DFT results

1. Hf2N2O (I4/mmm), (101) surface, 7.4 Å film: PW91 (remark: doubtful: it includes the strain energy of another functional's geometry) surface energy σ 1.0 J/m²
2. GeSb2STe3 (R3m): rev-vdW-DF2 lattice parameter a 4.184 Å, unit cell dimension c 40.40 Å, density 5.947 g cm⁻³, mean distance to the closest neighbouring atom 2.917 Å, average spacing between neighboring layers 13.46 Å
3. ordered Ba0.75Ca0.25H2 (Pm-3m), V_H^× defect, 48-atom cell, μi = μi(pure element): PBEsol+D3(BJ) (remark: doubtful: it includes the strain energy of another functional's geometry) E_f 0.2 eV
4. TiVWMoS8 (Pmm2): PBE+D3(BJ) cell volume per atom 17 Å3/atom
5. CdO (Fm-3m), (001) surface, 18.8 Å film: r²SCAN+D3(BJ) (remark: doubtful: it includes the strain energy of another functional's geometry) surface energy σ 1.0 J/m² [observed: CdO (Fm-3m): mean surface energy 0.5 J/m² (rough surface enthalpy from heat of dissolution of powder, heat of solution calorimetry)]
6. Zn3STe2 (Cm): PET-MAD-S 1.6 (machine-learned potential) cell volume per atom 25 Å3/atom
7. KI, (001) slab, roughly 10 angstroms thick: HSE06 calculated band gap 5.0 eV
8. Si6GeC2Sn3 (Cm): r2SCAN cell volume per atom 19 Å3/atom
9. SrBe3O4 (P-62c), Ba substituting for Sr, 1 in 6: PBEsol (remark: doubtful: it includes the strain energy of another functional's geometry) energy of substitution 0.2 eV
10. TiW2 (Fmmm): PBEsol lattice parameter a 3.138 Å, length of lattice vector b 4.489 Å, unit cell dimension c 13.34 Å, density 14.69 g cm⁻³, mean distance to the closest neighbouring atom 2.711 Å, smallest interatomic separation 2.701 Å
11. Fe2Ni3, (100) slab, around 7 Å thick, {211} surface in the parent cubic setting, substitutional Mn on the outermost Fe sites: PBEsol calculated band gap 0.0 eV
12. ordered AlAs0.5P0.5 (P-4m2): HSE06 calculated band gap 2.0 eV
13. Fe2CoAl (P4/mmm), (110) surface plane, 5.7 Å slab: PBEsol E_vac − EF 4.7 eV
14. BeCoNiGe (F-43m): MACE-MPA-0 (machine-learned potential) (remark: without LO-TO splitting) top zone-centre optical mode 322 cm⁻¹
15. NiAuSn2 (P-3m1), (11-20) surface plane, 8.3 Å slab: rSCAN electronic DOS in a window of about ±0.2 eV centered on the Fermi energy 0.684 states/eV per atom
16. MgSiO3 (C2/m), (100) surface plane, 20.7 Å slab: PBE conduction band minimum below the vacuum level 3.2 eV
17. ordered In0.5Al0.5Sb (Cm), Hf_In defect (site 1 of 2), 12.5% Hf-doped: PBEsol (remark: doubtful: the moment doesn't fit the electron count, so bands are partly filled on this k-mesh) total spin magnetic moment of the cell 0.889 Bohr magnetons, maximum local spin moment 0.371 Bohr magnetons
18. B20 NiSi, (110) surface plane, 9.5 Å slab: r²SCAN+rVV10 E_vac − EF 4.9 eV [observed: NiSi (Pnma): work function 4.82 eV]
19. SnO2 (P3121), (0001) surface plane, 10.4 Å slab: HSE06@PBE calculated band gap 3.4 eV [observed: bulk SnO2 (phase not stated): band gap 3.6 eV (bulk, approximate)]
20. omega-phase Hf, (0001) surface plane, 7.1 Å slab: LDA electronic DOS in a window of about ±0.2 eV centered on the Fermi energy 0.986 states/eV per atom
21. ordered SnS1.5Se0.5 (Ima2), Sb_Se defect, 1-in-4 replacement: PBEsol lattice parameter a 7.408 Å, length of lattice vector b 10.64 Å, unit cell dimension c 7.283 Å, mean distance between the dopant and its 3 nearest neighbours 2.983 Å, change in average atomic volume -0.158 %
22. SnPtS4 (C2/m), atomically thin sheet, 2L: HSE06@PBE conduction band minimum below the vacuum level 4.6 eV
23. SnGe2Si3N8 (Pm), In_Si defect (site 3 of 3), 11.1% In-doped: B3LYP (remark: doubtful) total spin magnetic moment of the cell 1 Bohr magnetons
24. SrSnF4 (R-3m), S_F defect (next to 3 Sn and 1 Sr), 1-in-16 replacement: PBEsol energy of substitution 4.7 eV
25. ordered Ge0.5Si0.5O2 (P21), (001) surface plane, 14.1 Å slab: HSE06@PBE conduction band minimum below the vacuum level 4.7 eV
26. HfMoN2 (P-6m2), V_Mo^× defect, 36-atom cell, μi = μi(pure element): PBE E_f -0.8 eV
27. alpha-quartz SiO2 (P3221), (0001) surface, 5.5 Å film: HSE06@PBE IP 9.6 eV [observed: SiO2 (amorphous): ionisation energy 9.4 eV]
28. ordered Hf0.5Ti0.5Si (Pmc21), (010) surface plane, 15.4 Å slab: PBE electronic DOS in a window of about ±0.2 eV centered on the Fermi energy 0.627 states/eV per atom
29. ordered Hf0.5Ti0.5Cl4 (P2), S_Cl defect (site 4 of 4), 1-in-24 replacement: PBE+D3(BJ) lattice parameter a 6.065 Å, length of lattice vector b 7.305 Å, unit cell dimension c 6.245 Å, mean distance between the dopant and its 2 nearest neighbours 2.520 Å, change in average atomic volume -0.388 %
30. LaSO (Cmce), (110) surface, 10.7 Å film: PBEsol conduction band minimum below the vacuum level 1.8 eV
31. B2AsSb (R3m), (11-20) surface plane, 3.5 Å slab: r2SCAN calculated Eg (direct) 1.692 eV
32. ordered GaSe0.5S0.5 (R3m), atomically thin sheet, 2L: PBEsol+D3(BJ) calculated Eg (direct) 1.525 eV